DFT results

Nb5W3 in P4/mmm, (110) surface, 9.1 Å film by rev-vdW-DF2 (remark: doubtful: it includes the strain energy of another functional's geometry) -> specific surface energy 2.8 J/m²